Formula  Space group  Case  Functional  Result
Ba4N2HBr (11-20)  R-3m, No. 166  8.0 Å slab  HISS  calculated direct gap Eg,dir 1.686 eV
YPt2Cu2 (100)  I4/mmm, No. 139  5.6 Å slab  PBEsol  vacuum work function 3.94 eV
In3GaAs4  P3m1  neutral Ga-on-In antisite (site 2 of 3), 32-atom cell  r²SCAN  mean radial shift ⟨Δr⟩ of the defect's first neighbours (negative if inward) -0.125 Å; displacement d_max of the most displaced host atom 0.132 Å
NbCrN  P4/nmm, No. 129  W_Nb, substituted fraction x = 1/8  PBEsol+DMFT  long-time d-shell moment in the paramagnet (maximum over sites) 0.150 μB; largest instantaneous d-electron local moment 1.909 μB